Formula	Case	Functional	Remark	0 K thermochemical limit for the reaction [eV]
gas-phase ion-pair formation e⁻ + InMe(OiPr) → In(OiPr)⁺ + CH3⁻ + e⁻	-	ωB97M-V//ωB97X-D3(BJ)	not checked against measurements	8.80
gas-phase dissociative electron attachment e⁻ + ZnCl(OMe) → ZnCl⁻ + OCH3	-	r2SCAN-D4//ωB97X-D3(BJ)	not checked against measurements	1.22
gas-phase dissociative electron attachment e⁻ + Mo(PhEt)(CO)3 → Mo(PhEt)(CO)2⁻ + CO	PhEt: ethylbenzene	PBE0-D3(BJ)//ωB97X-D3(BJ)	not checked against measurements	1.18
dissociative electron capture by Mo(NH2)2 in the gas phase giving Mo(NH2) + NH2⁻	-	r2SCAN-D4//ωB97X-D3(BJ)	not checked against measurements; a structure keeps a stray imaginary mode	2.95
gas-phase dissociative electron attachment e⁻ + ZrCl2(OMe) → ZrCl(OMe)⁻ + Cl	-	ωB97M-V//ωB97X-D3(BJ)	not checked against measurements	4.29
gas-phase dissociative electron attachment e⁻ + tBuCl → tBu + Cl⁻	parent molecule: tert-butyl chloride	ωB97M-V//ωB97X-D3(BJ)	not checked against measurements	0.02
the gas-phase dissociative ionization e⁻ + WF5(OH) → WF4(OH)⁺ + F + 2 e⁻	-	ωB97M-V//ωB97X-D3(BJ)	not checked against measurements	13.29
gas-phase dissociative ionization e⁻ + ZrCl(OMe)2 → Zr(OMe)2⁺ + Cl + 2 e⁻	-	r2SCAN-D4//ωB97X-D3(BJ)	not checked against measurements	11.18
the gas-phase dissociative ionization e⁻ + Zr(O)H2 → ZrH2 + O⁺ + 2 e⁻	-	CCSD(T)//ωB97X-D3(BJ)	not checked against measurements; a large triples correction	21.59
gas-phase dissociative electron attachment e⁻ + GaMe2(OSiH3) → GaMe(OSiH3)⁻ + CH3	-	r2SCAN-D4//ωB97X-D3(BJ)	not checked against measurements	1.30
gas-phase electron-impact dissociative ionization CrS2 + e⁻ → S⁺ + CrS + 2e⁻	-	B2GP-PLYP-D3(BJ)//ωB97X-D3(BJ)	not checked against measurements; an electronic state is unsure	12.98
O⁻ production by DEA to gas-phase WO(NH2)2 with W(NH2)2 as the neutral fragment	-	PBE0-D3(BJ)//ωB97X-D3(BJ)	not checked against measurements; a ground state's spin is unsure	6.36
fragmentation of an isolated SiF(OH) molecule into SiF⁻ and OH upon electron attachment	-	CCSD(T)//ωB97X-D3(BJ)	not checked against measurements	4.68
dissociative electron capture by SnH2(OH)2 in the gas phase giving SnH2(OH) + OH⁻	-	r2SCAN-D4//ωB97X-D3(BJ)	not checked against measurements	2.17
electron-induced heterolytic cleavage of gas-phase Co(NO) into the Co cation and the NO anion	-	ωB97M-V//ωB97X-D3(BJ)	not checked against measurements; a ground state's spin is unsure; spin-contaminated; lacks the spin-orbit correction	8.45
gas-phase dissociative electron attachment e⁻ + MoCl4(OEt) → MoCl4 + OEt⁻	-	ωB97M-V//ωB97X-D3(BJ)	not checked against measurements	0.62
gas-phase dissociative ionization e⁻ + LaCl2(OMe) → LaCl(OMe)⁺ + Cl + 2 e⁻	-	PBE0-D3(BJ)//ωB97X-D3(BJ)	not checked against measurements	10.56
gas-phase dissociative ionization e⁻ + SiCl3(acac) → SiCl3⁺ + acac + 2 e⁻	acac: acetylacetonato	ωB97M-V//ωB97X-D3(BJ)	not checked against measurements	11.97
Ga(NH2)⁺ formation from gas-phase GaCl(NH2) (e⁻ + GaCl(NH2) → Ga(NH2)⁺ + Cl + 2e⁻)	-	r2SCAN-D4//ωB97X-D3(BJ)	not checked against measurements	11.17
the gas-phase dissociative electron attachment e⁻ + GaH3(PH3) → GaH2(PH3) + H⁻	-	B2GP-PLYP-D3(BJ)//ωB97X-D3(BJ)	not checked against measurements	2.86
the gas-phase dissociative electron attachment e⁻ + WSF2 → WSF + F⁻	-	ωB97M-V//ωB97X-D3(BJ)	not checked against measurements	2.78
gas-phase dissociative electron attachment e⁻ + InCl2(NHtBu) → InCl2⁻ + NHtBu	-	B2GP-PLYP-D3(BJ)//ωB97X-D3(BJ)	not checked against measurements	-0.57
gas-phase ion-pair formation e⁻ + PhPO3H2 → Ph⁺ + PO(OH)2⁻ + e⁻	parent molecule: phenylphosphonic acid	PBE0-D3(BJ)//ωB97X-D3(BJ)	not checked against measurements	10.25
gas-phase dissociative electron attachment e⁻ + Se(NHMe)2 → Se(NHMe)⁻ + NHMe	-	PBE0-D3(BJ)//ωB97X-D3(BJ)	not checked against measurements	0.75
gas-phase dissociative ionization e⁻ + Mo(cod)(CO)3 → Mo(cod)(CO)2 + CO⁺ + 2 e⁻	cod: 1,5-cyclooctadiene	r2SCAN-D4//ωB97X-D3(BJ)	not checked against measurements	16.06
gas-phase dissociative ionization e⁻ + i-C3F7OCH3 → CH3OC(CF3)2 + F⁺ + 2 e⁻	parent molecule: heptafluoroisopropyl methyl ether	ωB97M-V//ωB97X-D3(BJ)	-	22.16
electron-induced dipolar dissociation of gaseous AlF(NH2)2 into AlF(NH2)⁺ and NH2⁻	-	CCSD(T)//ωB97X-D3(BJ)	not checked against measurements	11.48
gas-phase dissociative electron attachment e⁻ + AlMe2(tBu) → AlMe(tBu)⁻ + CH3	-	CCSD(T)//ωB97X-D3(BJ)	not checked against measurements	2.37
CHBrI⁺ formation from gas-phase CHFBrI (e⁻ + CHFBrI → CHBrI⁺ + F + 2e⁻)	-	PBE0-D3(BJ)//ωB97X-D3(BJ)	-	12.36
electron-induced dipolar dissociation of gaseous TeO2F into O⁻ and TeOF⁺	-	CCSD(T)//ωB97X-D3(BJ)	not checked against measurements	10.37
the gas-phase dissociative electron attachment e⁻ + BClI2 → BClI + I⁻	-	ωB97M-V//ωB97X-D3(BJ)	not checked against measurements	0.44
the gas-phase ion-pair formation e⁻ + CdBr2 → CdBr⁺ + Br⁻ + e⁻	-	r2SCAN-D4//ωB97X-D3(BJ)	not checked against measurements	8.65